V<sub>4</sub>Ru<sub>8</sub>Ga<sub>3</sub>Si (#47) / r2SCAN meta-GGA / density of states within about 0.4 eV of the Fermi level 0.509 states/eV per atom / energy of mixing from VRu2Ga and VRu2Si in the P42/mmc structure 2.988 meV/atom
Pd<sub>14</sub>ZnAl (#123) / r2SCAN-L / density of states within about 0.4 eV of the Fermi level 1.099 states/eV per atom